{"compound": "gaseous GeBr2I2⁺", "system": "doublet, cation of: dibromodiiodogermane", "method": "ωB97X-D3(BJ)", "Ge–Br interatomic distance (central atom to ligand) [Å]": 2.221, "Ge–I interatomic distance (central atom to ligand) [Å]": 2.510, "Br-Ge-Br bond angle [degrees]": 117, "Br–Ge–I interatomic angle [degrees]": 114, "I-Ge-I bond angle [degrees]": 79}